We ran PBEsol on rescaled r²SCAN geometries on a self-supporting film (orientation (001), thickness 0.64 nm) of TiSi2 [No. 70] (a < b < c setting, 3 atomic layers thick, ordered Cl adlayer on the top surface at 5.1 atoms/nm², T = 300 K, transport along [1-10]) (remark: not checked against measurements) and found that its ballistic conductance per unit width is 4.98 G₀/nm, its ballistic conductance normalised to cross-sectional area is 0.606 ×10¹⁵ S/m², its ballistic conductance per unit area relative to bulk is 0.971, its conductivity ratio σ/σ_bulk assuming equal, constant relaxation times is 0.452 and its fraction of the adsorbate-free film's ballistic conductance along the same lattice direction is 1.19. When a self-supporting film (orientation (001), thickness 2.36 nm) of NbAs [No. 109] (thickness: 16 atomic layers, surfaces: nonequivalent, top termination: Nb, temperature: 300 K, current direction: less conductive in-plane <100>) is calculated with RPBE on rescaled r²SCAN geometries (remark: not checked against measurements), the ballistic Landauer conductance per unit width at μ − E_F = -0.2 eV is 10.4 G₀/nm, the ballistic Landauer conductance per unit width at μ − E_F = -0.1 eV is 8.36 G₀/nm, the ballistic Landauer conductance per unit width at μ − E_F = +0.1 eV is 5.52 G₀/nm and the ballistic Landauer conductance per unit width at μ − E_F = +0.2 eV is 5.10 G₀/nm. When a free-standing 0.67 nm thick (110) film of W [Im-3m] (3 atomic layers, with 7 H atoms/nm² adsorbed in an ordered layer on the top face, 300 K, current along [1-1-1]) is calculated with RPBE on rescaled r²SCAN geometries (remark: not checked against measurements), the ballistic conductance per unit width is 9.85 G₀/nm, the ballistic conductance normalised to cross-sectional area is 1.13 ×10¹⁵ S/m², the ballistic conductance per unit area relative to bulk is 1.30, the conductivity ratio σ/σ_bulk assuming equal, constant relaxation times is 0.882 and the fraction of the adsorbate-free film's ballistic conductance along the same lattice direction is 0.815. We ran r²SCAN on a free-standing 2.32 nm thick (110) film of Ir [Fm-3m] (17 atomic layers, 300 K, current along [001]) (remark: not checked against measurements) and found that its ballistic conductance per unit width is 38.5 G₀/nm, its ballistic conductance normalised to cross-sectional area is 1.29 ×10¹⁵ S/m², its ballistic conductance per unit area relative to bulk is 0.637 and its conductivity ratio σ/σ_bulk assuming equal, constant relaxation times is 0.373. We ran RPBE on rescaled r²SCAN geometries on a free-standing 0.18 nm thick (010) film of TiSi [Pnma] (1 atomic layer, 300 K, current along [001]) (remark: not checked against measurements; partly reconstructed from the ideal cut; functionals differ widely on its moments) and found that its ballistic Landauer conductance per unit width at μ − E_F = -0.2 eV is 1.12 G₀/nm, its ballistic Landauer conductance per unit width at μ − E_F = -0.1 eV is 0.537 G₀/nm, its ballistic Landauer conductance per unit width at μ − E_F = +0.1 eV is 0.636 G₀/nm and its ballistic Landauer conductance per unit width at μ − E_F = +0.2 eV is 1.24 G₀/nm. We ran PBEsol + non-self-consistent spin-orbit coupling on rescaled r²SCAN geometries on a self-supporting film (orientation (111), thickness 1.37 nm) of Mo [No. 229] (at 300 K, for charge transport in the [10-1] direction in a slab of 15 atomic planes) (remark: not checked against measurements) and found that its ballistic Landauer conductance per unit width at μ − E_F = -0.2 eV is 10.9 G₀/nm, its ballistic Landauer conductance per unit width at μ − E_F = -0.1 eV is 8.87 G₀/nm, its ballistic Landauer conductance per unit width at μ − E_F = +0.1 eV is 8.23 G₀/nm and its ballistic Landauer conductance per unit width at μ − E_F = +0.2 eV is 7.06 G₀/nm. We ran PBEsol on rescaled r²SCAN geometries on a self-supporting film (orientation (100), thickness 0.71 nm) of CoSi2 [No. 225] (thickness 5 atomic layers, two Si-terminated surfaces, plus an ordered top-side O adlayer, areal density 7.1 at./nm², T = 300 K, I ∥ [011]) (remark: not checked against measurements) and found that its ballistic Landauer conductance per unit width at μ − E_F = -0.2 eV is 6.22 G₀/nm, its ballistic Landauer conductance per unit width at μ − E_F = -0.1 eV is 6.53 G₀/nm, its ballistic Landauer conductance per unit width at μ − E_F = +0.1 eV is 5.69 G₀/nm and its ballistic Landauer conductance per unit width at μ − E_F = +0.2 eV is 5.95 G₀/nm. When a free-standing 0.5 nm thick (100) film of CuAl2 [I4/mcm] (5 atomic layers, both faces Al-terminated and cut 1.09 Å above the next Al layer, 300 K, current along [010]) is calculated with r²SCAN (remark: not checked against measurements), the ballistic Landauer conductance per unit width at μ − E_F = -0.2 eV is 8.93 G₀/nm, the ballistic Landauer conductance per unit width at μ − E_F = -0.1 eV is 9.01 G₀/nm, the ballistic Landauer conductance per unit width at μ − E_F = +0.1 eV is 7.85 G₀/nm and the ballistic Landauer conductance per unit width at μ − E_F = +0.2 eV is 7.57 G₀/nm. When a free-standing 0.69 nm thick (100) film of Co [Fm-3m] (4 atomic layers, 300 K, current along [011]) is calculated with RPBE on rescaled PBEsol geometries (remark: not checked against measurements; a lower magnetic state may have been missed), the ballistic conductance per unit width is 13.3 G₀/nm, the ballistic conductance normalised to cross-sectional area is 1.46 ×10¹⁵ S/m², the ballistic conductance per unit area relative to bulk is 0.914, the conductivity ratio σ/σ_bulk assuming equal, constant relaxation times is 0.971 and the ratio of majority-spin to total ballistic conductance is 38 %. We ran r²SCAN on a self-supporting film (orientation (100), thickness 1.14 nm) of Rh [No. 225] (slab of 6 atomic layers, ordered N adlayer (6.9 atoms/nm²) on the top surface, 300 K, transport along [001]) (remark: not checked against measurements) and found that its ballistic Landauer conductance per unit width at μ − E_F = -0.2 eV is 20.0 G₀/nm, its ballistic Landauer conductance per unit width at μ − E_F = -0.1 eV is 20.8 G₀/nm, its ballistic Landauer conductance per unit width at μ − E_F = +0.1 eV is 21.6 G₀/nm and its ballistic Landauer conductance per unit width at μ − E_F = +0.2 eV is 20.9 G₀/nm. When a self-supporting film (orientation (100), thickness 1.06 nm) of TiN [No. 225] (at 300 K, for charge transport in the [001] direction in a slab of 5 atomic planes) is calculated with RPBE on rescaled r²SCAN geometries (remark: not checked against measurements), the ballistic conductance per unit width is 16.1 G₀/nm, the ballistic conductance normalised to cross-sectional area is 1.16 ×10¹⁵ S/m², the ballistic conductance per unit area relative to bulk is 1.06 and the conductivity ratio σ/σ_bulk assuming equal, constant relaxation times is 0.968. When a self-supporting film (orientation (010), thickness 0.67 nm) of NiSi [No. 62] (slab of 4 atomic layers, ordered H adlayer (3.5 atoms/nm²) on the top surface, 300 K, transport along [001]) is calculated with PBEsol on rescaled r²SCAN geometries (remark: not checked against measurements), the ballistic conductance per unit width is 2.97 G₀/nm, the ballistic conductance normalised to cross-sectional area is 0.346 ×10¹⁵ S/m², the ballistic conductance per unit area relative to bulk is 0.677, the conductivity ratio σ/σ_bulk assuming equal, constant relaxation times is 0.360 and the fraction of the adsorbate-free film's ballistic conductance along the same lattice direction is 0.712. When a self-supporting film (orientation (100), thickness 1.43 nm) of Cu [No. 225] (at 300 K, for charge transport in the [011] direction in a slab of 8 atomic planes) is calculated with RPBE on rescaled r²SCAN geometries (remark: not checked against measurements), the ballistic conductance per unit width is 20.5 G₀/nm, the ballistic conductance normalised to cross-sectional area is 1.08 ×10¹⁵ S/m², the ballistic conductance per unit area relative to bulk is 0.968 and the conductivity ratio σ/σ_bulk assuming equal, constant relaxation times is 0.893. When a self-supporting film (orientation (001), thickness 0.79 nm) of Mo2N [No. 141] (12 atomic layers, 300 K, current along the less conductive in-plane <100> axis) is calculated with RPBE on rescaled r²SCAN geometries (remark: not checked against measurements), the ballistic conductance per unit width is 4.02 G₀/nm, the ballistic conductance normalised to cross-sectional area is 0.390 ×10¹⁵ S/m², the ballistic conductance per unit area relative to bulk is 0.422 and the conductivity ratio σ/σ_bulk assuming equal, constant relaxation times is 0.303. When a self-supporting film (orientation (110), thickness 1.8 nm) of CoAl [No. 221] (at 300 K, for charge transport in the [1-10] direction in a slab of 9 atomic planes) is calculated with GGA-PBEsol (remark: not checked against measurements), the ballistic conductance per unit width is 7.99 G₀/nm, the ballistic conductance normalised to cross-sectional area is 0.345 ×10¹⁵ S/m², the ballistic conductance per unit area relative to bulk is 0.790 and the conductivity ratio σ/σ_bulk assuming equal, constant relaxation times is 0.658. We ran PBEsol on rescaled r²SCAN geometries on a self-supporting film (orientation (111), thickness 0.78 nm) of RuAl [No. 221] (thickness 9 atomic layers, two Al-terminated surfaces, plus an ordered top-side H adlayer, areal density 6.5 at./nm², T = 300 K, I ∥ [10-1]) (remark: not checked against measurements) and found that its ballistic Landauer conductance per unit width at μ − E_F = -0.2 eV is 7.26 G₀/nm, its ballistic Landauer conductance per unit width at μ − E_F = -0.1 eV is 7.30 G₀/nm, its ballistic Landauer conductance per unit width at μ − E_F = +0.1 eV is 6.16 G₀/nm and its ballistic Landauer conductance per unit width at μ − E_F = +0.2 eV is 6.38 G₀/nm. When a self-supporting film (orientation (0001), thickness 4.12 nm) of WC [No. 187] (29 atomic planes, both outermost planes W, [11-20] transport at 300 K) is calculated with r²SCAN (remark: not checked against measurements), the ballistic Landauer conductance per unit width at μ − E_F = -0.2 eV is 20.0 G₀/nm, the ballistic Landauer conductance per unit width at μ − E_F = -0.1 eV is 17.7 G₀/nm, the ballistic Landauer conductance per unit width at μ − E_F = +0.1 eV is 13.5 G₀/nm and the ballistic Landauer conductance per unit width at μ − E_F = +0.2 eV is 11.6 G₀/nm. We ran r²SCAN on a self-supporting film (orientation (001), thickness 0.39 nm) of MoSi2 [No. 139] (3-atomic-layer slab, both surfaces Si-terminated, unrelaxed spacing of 1.29 Å to the subsurface Mo layer, T = 300 K, transport along [110]) (remark: not checked against measurements; the relaxation wasn't fully converged; magnetic here, unlike the bulk, perhaps spuriously; functionals differ widely on its moments) and found that its ballistic conductance per unit width is 5.22 G₀/nm, its ballistic conductance normalised to cross-sectional area is 1.03 ×10¹⁵ S/m², its ballistic conductance per unit area relative to bulk is 9.19, its conductivity ratio σ/σ_bulk assuming equal, constant relaxation times is 9.64 and its ratio of majority-spin to total ballistic conductance is 38 %. We ran RPBE on rescaled r²SCAN geometries on a self-supporting film (orientation (10-10), thickness 0.94 nm) of Ru [No. 194] (8 atomic planes, top and bottom Ru-terminated and truncated 0.78 Å above the next plane, [0001] transport at 300 K) (remark: not checked against measurements; functionals differ widely on its moments) and found that its ballistic conductance per unit width is 15.1 G₀/nm, its ballistic conductance normalised to cross-sectional area is 1.23 ×10¹⁵ S/m², its ballistic conductance per unit area relative to bulk is 0.747, its conductivity ratio σ/σ_bulk assuming equal, constant relaxation times is 0.405 and its ratio of majority-spin to total ballistic conductance is 52 %. When a self-supporting film (orientation (111), thickness 4.98 nm) of Ag [No. 225] (at 300 K, for charge transport in the [1-21] direction in a slab of 21 atomic planes) is calculated with r²SCAN (remark: not checked against measurements), the ballistic Landauer conductance per unit width at μ − E_F = -0.2 eV is 53.1 G₀/nm, the ballistic Landauer conductance per unit width at μ − E_F = -0.1 eV is 53.3 G₀/nm, the ballistic Landauer conductance per unit width at μ − E_F = +0.1 eV is 54.1 G₀/nm and the ballistic Landauer conductance per unit width at μ − E_F = +0.2 eV is 54.4 G₀/nm. We ran RPBE on rescaled r²SCAN geometries on a self-supporting film (orientation (0001), thickness 0.48 nm) of MoP [No. 187] (3 atomic planes, both outermost planes P, [1-100] transport at 300 K) (remark: not checked against measurements; a lower magnetic state may have been missed) and found that its ballistic Landauer conductance per unit width at μ − E_F = -0.2 eV is 8.02 G₀/nm, its ballistic Landauer conductance per unit width at μ − E_F = -0.1 eV is 7.69 G₀/nm, its ballistic Landauer conductance per unit width at μ − E_F = +0.1 eV is 7.88 G₀/nm and its ballistic Landauer conductance per unit width at μ − E_F = +0.2 eV is 8.00 G₀/nm. We ran r²SCAN on a self-supporting film (orientation (110), thickness 1.21 nm) of NiAl [No. 221] (slab of 6 atomic layers, ordered Cl adlayer (8.6 atoms/nm²) on the top surface, 300 K, transport along [1-10]) (remark: not checked against measurements; the adsorbed atoms are so close that they probably repel and overlap) and found that its ballistic conductance per unit width is 10.5 G₀/nm, its ballistic conductance normalised to cross-sectional area is 0.669 ×10¹⁵ S/m², its ballistic conductance per unit area relative to bulk is 0.651, its conductivity ratio σ/σ_bulk assuming equal, constant relaxation times is 0.480 and its fraction of the adsorbate-free film's ballistic conductance along the same lattice direction is 0.765. We ran PBEsol on rescaled r²SCAN geometries on a self-supporting film (orientation (0001), thickness 0.22 nm) of Os [No. 194] (1 monolayer, 300 K, transport along [11-20]) (remark: not checked against measurements; the relaxation wasn't fully converged; functionals differ widely on its moments) and found that its ballistic conductance per unit width is 11.2 G₀/nm, its ballistic conductance normalised to cross-sectional area is 4.02 ×10¹⁵ S/m², its ballistic conductance per unit area relative to bulk is 3.38, its conductivity ratio σ/σ_bulk assuming equal, constant relaxation times is 3.72 and its ratio of majority-spin to total ballistic conductance is 45 %. We ran PBEsol + non-self-consistent spin-orbit coupling on rescaled r²SCAN geometries on a self-supporting film (orientation (111), thickness 0.46 nm) of Mo3Al [No. 223] (7 atomic planes, both outermost planes Al, [10-1] transport at 300 K) (remark: not checked against measurements) and found that its ballistic conductance per unit width is 2.56 G₀/nm, its ballistic conductance normalised to cross-sectional area is 0.429 ×10¹⁵ S/m², its ballistic conductance per unit area relative to bulk is 0.891 and its conductivity ratio σ/σ_bulk assuming equal, constant relaxation times is 0.319.